{"compound": "Pca2₁ ZrO2 with 6.25% La on cation sites, compensated by vacancies on 1.56% of O sites", "system": "(001) film at -3% biaxial strain, one quasi-random Zr30La2O63 cell, uniform polarization reversal with oxygen crossing the cation planes, through Pbcm", "method": "DFT-r2SCAN", "remark": "not checked against measurements", "switching barrier [meV per formula unit]": 104.1, "energy of the reversed state relative to the start, with the dopants left in place [meV per formula unit]": 6.4, "spontaneous polarization (half the charge switched along c) [μC/cm²]": 62.7}
{"compound": "Pca2₁ Hf0.5Zr0.5O2 with 6.25% Lu on cation sites, compensated by vacancies on 1.56% of O sites", "system": "(111) film at -2% biaxial strain, one quasi-random Hf15Zr15Lu2O63 cell, uniform polarization reversal through the tetragonal structure", "method": "DFT (LDA)", "remark": "the same calculation in r2SCAN+rVV10 missed its lab check; real films switch at far lower fields", "intrinsic coercive field from the path's steepest slope (forward) [MV/cm]": 8.2, "intrinsic coercive field from the path's steepest slope (backward) [MV/cm]": 8.0}